Crystal & Case & Functional & Remark & Result \\
\hline
amorphous InGaZnO4 & O atom (bonded to 1 In, 1 Ga and 1 Zn; 3.51 Å from the defect) at an O vacancy (charge +2; the missing O was bonded to 2 In and 1 Ga; nearest metals In at 2.3 Å, In at 2.5 Å, Ga at 3.0 Å, In at 3.2 Å and Ga at 3.4 Å) & r2SCAN & such values missed their lab check; a learned potential made the glass & quadrupole coupling C_Q of ¹⁷O 5.04 MHz; field-gradient asymmetry η 0.63 \\
a-InGaO (In:Ga = 1:1) & O atom (bonded to 1 In and 2 Ga; 3.75 Å from the defect) at an O vacancy holding one H (charge +1; as H on metal; the missing O was bonded to 2 In and 1 Ga; nearest metals In at 1.8 Å, In at 2.0 Å, Ga at 2.8 Å, In at 3.6 Å and Ga at 3.7 Å) & LAK on r²SCAN geometries & such values missed their lab check; a learned potential made the glass; includes a lasting rearrangement of the glass & quadrupole coupling C_Q of ¹⁷O 3.23 MHz \\
amorphous multicomponent oxide with In, Ga and Zn cations in a mole ratio of 4:1:1 & O atom (bonded to 2 In, 1 Ga and 1 Zn; 2.98 Å from the defect) at interstitial H (charge -1; as H on metal; nearest metals Zn at 1.6 Å, In at 1.8 Å, In at 3.0 Å, Ga at 3.2 Å and In at 3.2 Å) & LAK on r²SCAN geometries & such values missed their lab check; a learned potential made the glass; usually not the lowest form at this charge & quadrupole coupling C_Q of ¹⁷O -2.16 MHz \\
amorphous In-Ga-Zn oxide (In:Ga:Zn = 1:3:2) & O atom (bonded to 1 Ga and 3 Zn; 2.79 Å from the defect) at interstitial H (charge -1; as H on metal; nearest metals Ga at 1.6 Å, Ga at 2.4 Å, Zn at 2.4 Å, Ga at 2.8 Å and Zn at 2.9 Å) & r2SCAN & such values missed their lab check; a learned potential made the glass; usually not the lowest form at this charge; includes a lasting rearrangement of the glass & quadrupole coupling C_Q of ¹⁷O -3.24 MHz; field-gradient asymmetry η 0.82 \\